Computed values

* LaSb in F-43m: PET-OMat-S (machine-learned potential) energy relative to the Pm-3m structure 279.0 meV/atom
* CdAg3 in Cmcm: hybrid DFT (HSE06) (remark: doubtful: it includes the strain energy of another functional's geometry) energy relative to the Pm-3m structure 9.70 meV/atom
* AlPd3 in I4/mmm: rSCAN (remark: doubtful: it includes the strain energy of another functional's geometry) energy relative to the Pm-3m structure -7.77 meV/atom